Calculated properties

Compound  Case  Theory  Remark  Result
amorphous In-Ga-Zn oxide (In:Ga:Zn = 1:3:2)  Ga atom (bonded to 4 O; to 5 O without the defect; 3.79 Å from the defect) at an O vacancy holding one H (charge +1; as H on metal; the missing O was bonded to 2 Ga and 1 Zn; nearest metals Ga at 2.0 Å, Ga at 2.0 Å, Zn at 2.9 Å, Ga at 3.2 Å and Ga at 3.3 Å)  r2SCAN meta-GGA  such values missed their lab check; a learned potential made the glass  C_Q(⁷¹Ga) 24.7 MHz; asymmetry η_Q of the quadrupole coupling tensor 0.42
gas-phase reaction In(NH2)2(NMe2) → In(NH2)2 + NMe2  -  a collision-limit estimate on CCSD(T)//PBE0-D3(BJ)  not checked against measurements  log₁₀ of the upper-bound high-pressure-limit rate coefficient in s⁻¹ at 200 °C -7.8; log₁₀ of the upper-bound high-pressure-limit rate coefficient in s⁻¹ at 300 °C -3.1; log₁₀ of the upper-bound high-pressure-limit rate coefficient in s⁻¹ at 400 °C 0.3